{"compound": "Br3 Li6 Se4 V1", "space_group": "R3, no. 146", "method": "DFT-r2SCAN", "theoretical density [g/cm³]": 3.15, "E_hull (compound itself excluded from the hull) [meV per atom]": 31, "E_coh [eV per atom]": 3.38}
{"compound": "MnNb3Se6", "space_group": "P6322", "method": "DFT-r2SCAN", "theoretical density [g/cm³]": 6.37, "E_hull (compound itself excluded from the hull) [meV per atom]": -10, "E_coh [eV per atom]": 4.82, "DOS(EF) [per eV per atom]": 0.36}
{"compound": "Bi2 S2 Se1", "space_group": "R-3m, no. 166", "system": "substitutional Pb impurity at the Bi site (Pb(Bi))", "method": "the study of a defect (r2SCAN+rVV10, against HSE06's band edges)", "energy of formation of the defect with the Fermi energy at the gap centre, in the growth limit that favours it [eV]": 0.29}
{"compound": "Mg4B4O", "space_group": "P-3m1", "method": "DFT-r2SCAN", "B0 [GPa]": 121}
{"compound": "SnGeSe2", "space_group": "R3m", "system": "temperature: 300, bands: hse06, carriers: holes, doping: 19", "method": "perturbation theory (r2SCAN)", "optical dielectric constant (AMSET input)": 28.5}
{"compound": "Sc3Zr2N5", "space_group": "I4/mmm", "method": "r2SCAN+rVV10, for the best-conducting or the mean polarisation", "lowest plasmon energy (best-conducting or mean polarization) [eV]": 2.20}
{"compound": "NaSrMg", "space_group": "P3m1", "method": "DFT-r2SCAN", "mean linear thermal expansion coefficient at room temperature within the full quasi-harmonic approximation (r2SCAN) [ppm/°C]": 31.9, "percentage of the positive CTE contribution offset by negative-Grüneisen modes at room temperature (r2SCAN) [%]": 0.00, "adiabatic temperature rise per unit pressure at room temperature from r2SCAN [K/GPa]": 22.4}
{"compound": "scandium titanium molybdenum carbide ScTi3Mo2C6", "space_group": "R-3m, no. 166", "method": "DFT-r2SCAN", "B0 [GPa]": 276}
{"compound": "lithium iron fluoride Li2FeF4", "space_group": "I4/mmm, no. 139", "method": "r2SCAN+U", "calculated VBM–CBM gap [eV]": 3.48}
{"compound": "Cs3 Ni1 O4", "space_group": "P2_1/c, no. 14", "method": "r2SCAN+U", "largest atomic magnetic moment [μB]": 1.33, "Js [T]": 0.06, "energy advantage of parallel spin alignment over the best alternative arrangement [meV per magnetic atom]": -3.1}
{"compound": "TiMoRu2 intermetallic", "space_group": "Fm-3m, no. 225", "system": "(211) face", "method": "DFT-PBEsol", "work function Φ [eV]": 4.26}
{"compound": "barium magnesium tantalum oxide Ba2MgTaO6", "space_group": "Fm-3m, no. 225", "system": "(100) face", "method": "DFT-r2SCAN", "surface energy [J/m2]": 1.05}
{"compound": "Nb5 Sb2 Si1", "space_group": "Pnma, no. 62", "method": "r2SCAN+rVV10", "volume per atom [Å³/atom]": 18.5}
{"compound": "NaAuO2", "space_group": "I41/amd", "method": "Boltzmann equation in the hybrid HSE06", "κC/(κP + κC) at room temperature (phonon BTE, HSE06) [%]": 10.54, "maximum-to-minimum directional phonon thermal conductivity ratio at room temperature from HSE06": 1.7, "smallest eigenvalue of the HSE06 κl tensor at room temperature [W/mK]": 3.34, "mean fractional phonon linewidth ⟨Γ/ω⟩ at room temperature from HSE06 [%]": 4.5, "direction-averaged lattice thermal conductivity κ_lat at room temperature from the HSE06 phonon BTE [W/mK]": 4.15}
{"compound": "Y4ZrIr2 intermetallic", "space_group": "C2/c, no. 15", "method": "DFT-r2SCAN", "minimum over directions of the r2SCAN phonon-limited resistivity ρ at room temperature [micro-ohm cm]": 163.10, "resistivity anisotropy ρ_max/ρ_min (r2SCAN)": 1.24, "r2SCAN electron-phonon resistivity at 77 K in the Ziman approximation [micro-ohm cm]": 37.37, "r2SCAN relative temperature coefficient of the electron-phonon resistivity, d(ln ρ)/dT, at room temperature [% per K]": 0.346, "r2SCAN Drude scattering time τ at room temperature [fs]": 6.1, "unscreened plasma frequency ωp from the r²SCAN functional [eV]": 2.10}
{"compound": "Ge1 Pb1 Te2", "space_group": "Pm, no. 6", "method": "HSE06 with spin-orbit coupling", "single-axis share of the spin texture at the conduction band minimum in HSE06 [%]": 99, "CB-edge spin splitting Δc from HSE06 [meV]": 254, "HSE06 band gap including spin-orbit coupling [eV]": 0.13, "HSE06 spin-splitting energy ΔE at the VBM [meV]": 163, "HSE06 linear spin-splitting constant α_CBM [eV Å]": 3.72, "HSE06-calculated overall uniaxial share of spin polarisation at the conduction band edge [%]": 71}
{"compound": "iron aluminum nitride FeAl2N3", "space_group": "I-4m2, no. 119", "method": "DFT-r2SCAN", "modulus of rigidity (G) [GPa]": 106, "Young's modulus [GPa]": 269}
{"compound": "yttrium cobalt germanide YCo2Ge", "space_group": "Pnma, no. 62", "method": "DFT-r2SCAN", "formation energy from the elements [eV per atom]": -0.30}
{"compound": "yttrium silver telluride YAgTe2", "space_group": "P3m1, no. 156", "system": "temperature: 300", "method": "Boltzmann equation in PET-MAD, on a structure that the potential relaxed and DFT didn't", "average phonon thermal conductivity at room temperature from Boltzmann transport with an ML potential [W/mK]": 1.04, "κL along the highest-κL direction (BTE, MLIP, 300 K) [W/mK]": 1.23, "lowest principal lattice thermal conductivity (LTC) at room temperature from a phonon BTE calculation with a machine learning potential (MLP) [W/mK]": 0.65, "lattice thermal conductivity anisotropy ratio κ_max/κ_min at room temperature (BTE, machine-learned potential)": 1.90, "isotopically pure mean κL at room temperature (MLIP, BTE) [W/mK]": 1.04, "phonon ⟨Γ/ω⟩ at room temperature (MLIP, BTE) [%]": 5.01}
{"compound": "Al1 Se3 Si1", "space_group": "P-31m, no. 162", "method": "r2SCAN+rVV10", "calculated VBM–CBM gap [eV]": 2.11}
{"compound": "magnesium cobalt boride MgCoB4", "space_group": "P6/mmm, no. 191", "method": "DFT-r2SCAN", "theoretical density [g/cm³]": 4.14, "E_hull (compound itself excluded from the hull) [meV per atom]": 182, "E_coh [eV per atom]": 5.26, "DOS(EF) [per eV per atom]": 0.32}
{"compound": "perovskite YGaO3", "space_group": "Pnma, no. 62", "method": "DFT-r2SCAN", "modulus of rigidity (G) [GPa]": 94, "Young's modulus [GPa]": 245}
{"compound": "lithium ruthenium aluminum silicide LiRuAlSi", "space_group": "F-43m, no. 216", "method": "DFT-r2SCAN", "modulus of rigidity (G) [GPa]": 39.8, "Young's modulus [GPa]": 110}
{"compound": "Cu3PS4", "space_group": "Pmn21", "method": "r2SCAN+rVV10", "B0 [GPa]": 92}
{"compound": "Be2 Br1 Cl2 Cs1 I3 Li1", "space_group": "C2, no. 5", "method": "r2SCAN+rVV10", "net magnetization [μ_B/atom]": 0.00}
{"compound": "Pt3 Sb3 Te1 Y1 Zr2", "space_group": "Cc, no. 9", "method": "DFT-r2SCAN", "net magnetization [μ_B/atom]": 0.00}
{"compound": "manganese vanadium chloride MnV3Cl8", "space_group": "P-3m1, no. 164", "system": "temperature: 300", "method": "r2SCAN+U+rVV10", "relative weight of four-phonon processes in the scattering of heat-conducting phonons at room temperature (r2SCAN+U Boltzmann transport) [%]": 10.0, "Λ50 (r2SCAN+U phonon BTE, 300 K) [nm]": 29.2}
{"compound": "B4 N3 Sc4 Ti1", "space_group": "P-3m1, no. 164", "system": "spin-orbit: if heavy", "method": "DFT-r2SCAN", "phonon-limited resistivity at room temperature along the most conductive direction (r2SCAN, with any spin-orbit correction) [micro-ohm cm]": 23.72, "resistivity along the most resistive direction divided by that along the least resistive (r²SCAN, any spin-orbit correction included)": 4.52, "electrical resistivity due to phonon scattering at 77 K in the Ziman approximation, using r2SCAN with any correction for spin-orbit interaction [micro-ohm cm]": 0.78, "temperature coefficient of the phonon-limited resistivity at room temperature [% per K]": 0.543, "r2SCAN Drude scattering time τ of electrons at room temperature, including any SOC correction [fs]": 26.5, "plasma frequency (r2SCAN, with any SOC correction) [eV]": 2.40}
{"compound": "Ga3OCl5", "space_group": "P-1", "system": "(01-1) surface", "method": "r2SCAN+rVV10", "surface energy [J/m2]": 0.16}
{"compound": "lanthanum bismuth telluride La3BiTe2", "space_group": "P-3m1, no. 164", "system": "(01-13) face", "method": "r2SCAN+rVV10", "surface energy [J/m2]": 0.72}
{"compound": "titanium niobium nitride Ti3NbN4", "space_group": "P6_3/mmc, no. 194", "method": "phonons alone in r2SCAN, at 300 K", "r2SCAN electron mean free path at room temperature [nm]": 2.4}
{"compound": "rubidium thallium indium selenide RbTlIn2Se4", "space_group": "I422, no. 97", "method": "r2SCAN+rVV10", "formation energy from the elements [eV per atom]": -0.89}